Calculated properties

[r²SCAN+rVV10 on rescaled PBEsol geometries] Mo(322) surface (Im-3m, no. 229), unreconstructed, vicinal to (211) (remark: not checked against measurements): work function φ = 4.07 eV [lab value: Mo (Im-3m): work function 4.55 eV (zero-temperature intercept of linear fit in T)]
[harmonic transition-state theory on RPBE//rev-vdW-DF2] breakup of surface-bound SiH2OC(CH3)(CHC(CH3)(O)) into surface-bound acac and SiH2 fragments on the PtSi(011) slab terminated by silicon (bulk cell edges b < a < c), acac: acetylacetonate (remark: a much lower path may exist): log₁₀ of the forward rate constant k_f (s⁻¹) at 200 °C = 3.7, log₁₀ of the forward rate constant k_f (s⁻¹) at 300 °C = 5.6, log₁₀ of the forward rate constant k_f (s⁻¹) at 400 °C = 7.0, log10(k_rev/s⁻¹) at 300 °C, per site at unit coverages = 4.7
[r²SCAN molecular dynamics] α-cristobalite SiO2(101) with 4.9 Si-H per nm², recoil ejection of SiH from the surface, kick along the outward normal to the group SiH as a whole, which has 3 Si-O bonds to the surface and whose Si lies 1.35 Å below the highest atom, 1.63 nm² cell at 0 K, one trajectory after a recoil of 23.13 eV: pull-back force on SiH at 4.42 fs = 10.03 eV/Å, pull-back force on SiH at 9.01 fs = 12.34 eV/Å, pull-back force on SiH at 14.61 fs = 8.66 eV/Å, pull-back force on SiH at 21.82 fs = 4.76 eV/Å, pull-back force on SiH at 30.76 fs = 3.14 eV/Å, pull-back force on SiH at 42.21 fs = 1.99 eV/Å
[DFT (r2SCAN)] interstitial O in amorphous Ga-Zn oxide (Ga:Zn = 1:2), at a site where it rests at charge 0 as a peroxide ion, with O bonded to Zn at 1.97 Å, Zn at 2.04 Å, Zn at 2.20 Å, and O bonded to Zn at 2.01 Å, Ga at 2.20 Å, Zn at 2.50 Å (remark: a learned potential made the glass; not checked against measurements, and a related check on crystals missed; a single hole may be bound too weakly; one site in one model; includes a lasting rearrangement of the glass): transition level ε(-2/-1) measured down from the CBM = 0.86 eV, transition level ε(-2/-1) measured from the VBM = 0.68 eV
[LAK with a full core hole on r²SCAN geometries] amorphous InGaZnO4, O atom (neighbours Ga at 1.83 Å (which has 4 O), In at 2.11 Å (6 O), In at 2.18 Å (6 O), In at 2.27 Å (6 O)), defect-free, quenched sample 5, 1 eV broadening, energy scale calibrated to ZnO's measured peak (remark: not checked against measurements; a learned potential made the glass): X-ray absorption cross-section σ at O K-edge peak 1 of 2 = 0.93 Mb, O K-edge XAS intensity at the top of peak 2 of 2 (as a cross section) = 0.95 Mb
[r²SCAN-D4/SMD//B3LYP-D4] aqueous oxidation of the Si-Si bond of SiH-Si across the dimer of a nine-atom cage cut from Si(100) and capped with H (a cluster model of silicon) by H2O2, 3 further explicit waters, etchant at 1 mol/L, multistep oxidation (remark: this method missed its lab check): ΔG‡ at 25 °C (maximum rise in G from the reactants or any prior minimum) = 93.2 kJ/mol, log10 of the Eyring rate constant per bond (s⁻¹) at 25 °C and 1 M etchant = -3.5
[PBE0-D3(BJ)/SMD//B3LYP-D4] the aqueous cleavage of the Si-Ge bond of SiH2(OH)-GeH3 (a cluster model of SiGe) by OH⁻, 3 further explicit waters, etchant at 1 mol/L, associative path (remark: this method missed its lab check; ωB97M-V's barriers for Ge and SiGe are far above those from measured etch rates): ΔG‡ at 25 °C (maximum rise in G from the reactants or any prior minimum) = 63.0 kJ/mol, log10 of the Eyring rate constant per bond (s⁻¹) at 25 °C and 1 M etchant = 1.7
[ωB97X-D3(BJ)] gaseous PCl2⁻, singlet, anion of: phosphorus dichloride: Hirshfeld atomic charge of P = -0.38 e, net charge on each Cl atom from Hirshfeld population analysis = -0.31 e
[transition-state theory on rev-vdW-DF2//r²SCAN+rVV10] bare Ru(0001) surface, H2O adsorbed on a full inhibitor layer of benzaldehyde (bound by benzaldehyde → C7H5O* + ½ H2; 2.5 per nm²), 1.57 nm² cell, gas at 10 Pa (remark: r2SCAN+rVV10 missed its lab check on layers' densities and losses; includes a rearrangement of the surface): log10(θ) at adsorption-desorption equilibrium for the intact molecule, 250 °C, reactions ignored = -8.0
[transition-state theory on optB88-vdW//r²SCAN+rVV10] amorphous Si3N4 with 4.3 NH2 and 4.3 NH per nm², MoCl5 adsorbed on a full inhibitor layer of benzoic acid (bound by PhCOOH + NH2* → C7H5O2* + NH3; 4.3 per nm²), 1.16 nm² cell (remark: not checked against measurements; one patch of a glass that a learned potential made; the slab has a lower form; with estimated vibrations): Arrhenius desorption activation energy of the intact molecule at 400 °C = 0.68 eV, log10 of the molecular desorption rate constant in s⁻¹ at 250 °C = 10.0, log10 of the molecular desorption rate constant in s⁻¹ at 400 °C = 11.5, log10 of the molecular desorption rate constant in s⁻¹ at 550 °C = 12.4
[DFT (r2SCAN)] amorphous phase of In-Ga-Zn-O with 1:1:2 cation stoichiometry, 12 non-hydroxyl O atoms (those within 4 Å of the defect) at interstitial H (charge +1; as a hydroxyl; nearest metals Zn at 2.3 Å, Ga at 2.4 Å, Ga at 2.7 Å, Zn at 2.9 Å and Zn at 3.1 Å) (remark: not checked against measurements; a learned potential made the glass; includes a lasting rearrangement of the glass; without the cell's charged background, about 0.2 eV higher per unit of positive charge): average initial-state O 1s core-level binding energy shift relative to the same atoms in the defect-free structure = 0.24 eV
[transition-state theory on HSE06-D3(BJ)//r²SCAN+rVV10 with a CCSD(T) cluster correction] otherwise chlorine-terminated Si(001) 2x1 surface, reaction Si2H6(g) → Si2H5* + H* (dissociative adsorption) at the two atoms of one dimer (bare Si and bare Si), 2.36 nm² cell (remark: r2SCAN+rVV10 missed its lab check on barriers): log₁₀ of the first-order rate constant for reaction from the adsorbed state, in s⁻¹, at 800 °C = 10.9, log₁₀ of the first-order rate constant for reaction from the adsorbed state, in s⁻¹, at 1000 °C = 11.1
[HSE06 ΔSCF] amorphous SiO2 with an amorphous HfO2 overlayer, O atom (bonded to 3 Hf at 2.00 to 2.65 Å; 3.8 Å from the defect's centre; 4.2 Å into the amorphous HfO2 from the interface) at a regular Hf atom (as a self-trapping site) (charge -2; 2.0 Å into the amorphous HfO2 from the interface) in a stack (remark: atoms' shifts narrowly missed their lab check; one small model of the interface; includes a wider rearrangement of the stack): O 1s CLS vs. mean BE inside defect-free a-HfO2 = -1.26 eV
[hybrid DFT (HSE06)] m-ZrO2, interstitial C atom (C(i)), with the pure elements as reservoirs (remark: a lower state may be missing; not checked against measurements): formation energy with the Fermi level at midgap = 3.55 eV, thermodynamically stable charge state at E_F = E_VBM + E_g/2 = 2 e, defect formation energy of the +4 charge state for E_F at the valence band edge = -6.59 eV, defect formation energy of the +2 charge state for E_F at the valence band edge = -1.72 eV, defect formation energy of the 0 charge state for E_F at the valence band edge = 5.65 eV
[r²SCAN with HSE06 band edges] LiNbO3-type LiTaO3, Ta-site Al (AlTa), in the growth that favours it most, with chemical potentials relative to the elements of -6.71 eV for Al and -8.47 eV for Ta (remark: not checked against measurements): defect formation energy of the +3 charge state for E_F at the valence band edge = 0.16 eV, defect formation energy of the +2 charge state for E_F at the valence band edge = 1.13 eV, defect formation energy of the +1 charge state for E_F at the valence band edge = 2.25 eV, defect formation energy of the -2 charge state for E_F at the valence band edge = 6.49 eV, formation energy with the Fermi level at midgap = 1.05 eV
[PBE0-D3(BJ)//ωB97X-D3(BJ)] the gas-phase dissociative electron attachment e⁻ + WF6(NMe3) → WF5(NMe3)⁻ + F (remark: not checked against measurements): 0 K thermochemical threshold energy = 2.13 eV
[r²SCAN molecular dynamics] GaAs (F-43m, no. 216), As recoil, bonded to 4 Ga, 144-atom cell at 0 K, kicked along [-0.08 -1 -0.75], 33° from pointing at a bonded neighbour, on a line that passes 0.6 Å from the As atom 4.0 Å ahead, one trajectory after a recoil of 24.8 eV: kinetic energy of the primary knock-on atom at 674.97 fs = 0.33 eV, kinetic energy of the primary knock-on atom at 1012.47 fs = 0.19 eV
[HSE06 on r²SCAN geometries] amorphous phase of In-Ga-Zn-O with 3:2:1 cation stoichiometry, Ga atom (bonded to 5 O at 1.85 to 2.07 Å), defect-free, quenched sample 2 (remark: such values missed their lab check; a learned potential made the glass): quadrupole interaction constant C_Q of the ⁷¹Ga nucleus = 11.7 MHz
[harmonic transition-state theory on r²SCAN+rVV10//rev-vdW-DF2] O2* decomposition into 2 O* over O-covered, Si-terminated tetragonal MoSi2(112) (12.1 O/nm² before reaction), 1.24 nm² cell (remark: the same calculation in rev-vdW-DF2 missed its lab check on clean surfaces' barriers; the surface itself rearranges; the layer rearranges into a higher form than its reference, and a lower one may exist; the layer has a lower arrangement that the search missed; may include a further rebuilding of the surface; the path may rise further; only an estimate, as no saddle converged): log10(k_rev/s⁻¹) at 300 °C, per site at unit coverages = -27.6
[DFT (r2SCAN)] Zr (P63/mmc, no. 194), substitutional Al solute on the Zr site at the (0001) deformation fault (I2) (remark: this method missed its lab check): change in fault energy per 1% of sites, estimated for a dilute random solid solution = -14.4 mJ/m²
[ωB97M-V//r²SCAN+rVV10] a-Al2O3 with an OH site density of 7.2 sites/nm², reaction C4H12NOSi* + H2 → C4H13NOSi + H* at a full inhibitor layer of bis(dimethylamino)dimethylsilane (bound by SiMe2(NMe2)2 + H* → SiC4H12N* + C2H7N; 1.8 per nm²), 1.11 nm² cell (remark: r2SCAN+rVV10 missed its lab check on layers' densities and losses; one patch of a glass that a learned potential made; the slab has a lower form): reaction energy before product desorption, relative to the separated reactants = 1.69 eV, net reaction energy with reactants and products at infinite separation = 2.36 eV, desorption energy E_des of the gas-phase product = 0.67 eV
[DFT (r2SCAN)] cubic In2O3, H–vacancy defect pair (H(i)–V(O)), net spin 0 μB at charge +3 and 1 μB at charge +2 (remark: one charge is never the lowest (negative U); the pair isn't bound at some charges; from an extrapolated curve; such values missed their lab check): E(q = +2, R_eq of q = +3) − E(q = +2, R_eq of q = +2) = 0.31 eV, electron–phonon coupling strength (Huang–Rhys factor) in charge state +2, from the geometry of charge state +3 = 9.6
[r²SCAN+rVV10] a free-standing (100) film of 4 cation layers cut from tetragonal (P42/nmc) Hf0.5Zr0.5O2, indexed on a 3.6 × 3.6 × 5.2 Å cell, Hf and Zr in alternate planes, bare (remark: not checked against measurements; the film left that phase as it relaxed, and what it became depends on the search): surface excess energy per unit area relative to the parent crystal, averaged over both sides = 1.480 J m⁻², excess energy over the monoclinic bulk crystal (space group P21/c) = 950.9 meV per cation, unsigned vacuum potential jump ΔV_vac between opposite faces = 0.00 eV
[PBEsol on HSE06 geometries] model of the nitrided Si(001)–SiO2 interface, model's 3 Si atoms bonded to two Si, one N and one O in the Si in a stack (remark: atoms' shifts narrowly missed their lab check; one small model of the interface; the frozen core made Si's shifts 12% too large in test molecules): average initial-state Si 2p core-level shift relative to the mean binding energy inside the silicon = 1.02 eV, lower end of the range of initial-state Si 2p binding energy shifts from the average line inside the Si = 0.93 eV, maximum initial-state contribution to the Si 2p binding-energy shift relative to the average line in the Si interior = 1.09 eV
[CCSD(T)//PBE0-D3(BJ)] gaseous MoO2F2, 10 Pa in 100 Pa of N2 (remark: not checked against measurements): log10 of the fraction of formula units in monomeric form at equilibrium at 100 °C = 0.0, log10 of the fraction of formula units in monomeric form at equilibrium at 200 °C = 0.0, log10 of the fraction of formula units in monomeric form at equilibrium at 300 °C = 0.0, log10 of the fraction of formula units in monomeric form at equilibrium at 400 °C = 0.0
[DFT (r2SCAN)] amorphous In-Ga-O with In:Ga = 1:1, O atom (bonded to 1 In and 2 Ga; 3.54 Å from the defect) at an O vacancy (charge 0; the missing O was bonded to 2 In and 1 Ga; nearest metals In at 1.8 Å, In at 2.3 Å, Ga at 3.0 Å, Ga at 3.1 Å and Ga at 3.3 Å) (remark: not checked against measurements; a learned potential made the glass; with the core hole its sign may differ): initial-state O 1s core-level shift (CLS) from the mean O binding energy in the defect-free film = -0.13 eV, initial-state O 1s core-level shift (CLS) from the same atom's binding energy in the pristine structure = 0.02 eV
[a collision-limit estimate on ωB97M-V//PBE0-D3(BJ)] gas-phase reaction PCl2(OiPr) → PCl2 + OiPr (remark: not checked against measurements): upper limit of log10 k∞ (k∞ in s⁻¹) at 200 °C = -21.6, upper limit of log10 k∞ (k∞ in s⁻¹) at 300 °C = -14.3, upper limit of log10 k∞ (k∞ in s⁻¹) at 400 °C = -9.2
[hybrid DFT (HSE06)] O-site F in amorphous In-Ga mixed oxide ([In]:[Ga] = 3:1), at an O site originally bonded to Ga at 1.84 Å, Ga at 1.88 Å, In at 2.18 Å, Fermi level at the conduction band minimum, against ½F2 and ½O2 (remark: a learned potential made the glass; not checked against measurements; one site in one model): E_f (q = +1) = -0.48 eV
[binary-encounter-Bethe (BEB) theory on Hartree-Fock orbitals with an ωB97M-V threshold] gaseous ZnHBr, name: bromohydridozinc (remark: not checked against measurements): electron-impact TICS at 12 eV = 0.427 Å², electron-impact TICS at 15 eV = 1.76 Å², electron-impact TICS at 20 eV = 3.63 Å², electron-impact TICS at 30 eV = 5.78 Å², electron-impact TICS at 50 eV = 7.29 Å², electron-impact TICS at 70 eV = 7.45 Å²
[r²SCAN+rVV10] bare Co(0001) surface, band of the rock of CH2 bonded to C and S (mixed with the rock of CH3 bonded to C; one mode per cell) at the reacting site after the step EtSH → SEt* + H* (EtSH dissociates at a bond to H), 0.8 nm² cell (remark: not checked against measurements; the product may have lower forms): per-cell infrared absorption intensity for light polarized normal to the surface = 0.0 km/mol
[DFT-LDA] monoclinic (P21/c) ZrO2 with Sr on 3.12% of the cation sites and Ta on 6.25% of the cation sites, stress-free, one quasi-random Zr29Ta2SrO64 cell (remark: not checked against measurements): average high-frequency dielectric constant ε_∞ = 5.33
[PW6B95-D3(BJ)//ωB97X-D3(BJ)] homogeneous gas-phase silylation step ZrF4 + Si2H6 → Zr(SiH3)F3 + SiH3F (remark: not checked against measurements): enthalpy barrier at 298 K with respect to the free reactants on the singlet potential energy surface = 125.1 kJ/mol